First-principles data

Zr5Sb3 in P63/mcm by PBEsol → mean density of states in a window of roughly ±0.4 eV centred on E_F 0.865 states/eV per atom
orthorhombic Si8C7Ge in Pmm2 by OFR2 → mean density of states in a window of roughly ±0.4 eV centred on E_F 0.067 states/eV per atom
monoclinic NbPt7 in C2/m, neutral niobium antisite on the platinum site (next to 3 Nb and 9 Pt), 32-atom supercell by r²SCAN → mean density of states in a window of roughly ±0.4 eV centred on E_F 0.683 states/eV per atom
orthorhombic AlSi2O6 in C222, neutral aluminum antisite on the silicon site, 36-atom supercell by BLYP → mean density of states in a window of roughly ±0.4 eV centred on E_F 0.644 states/eV per atom
trigonal LaPtAlO6 in P312, neutral interstitial platinum, 27-atom supercell by BEEF-vdW → mean density of states in a window of roughly ±0.4 eV centred on E_F 0.473 states/eV per atom
α′-Ag3In in Pm-3m, Ta substituting for Ag, 1 in 24 by HSE06 → mean density of states in a window of roughly ±0.4 eV centred on E_F 0.255 states/eV per atom
triclinic Hf3Zr3CN3 in P1, tin-for-zirconium substitution (next to 2 C and 4 N), sublattice concentration 1/9 by BEEF-vdW → mean density of states in a window of roughly ±0.4 eV centred on E_F 0.497 states/eV per atom
tetragonal ScMo2Al4 in I4/mmm, neutral carbon in an interstitial position, 28-atom supercell by LAK → mean density of states in a window of roughly ±0.4 eV centred on E_F 0.392 states/eV per atom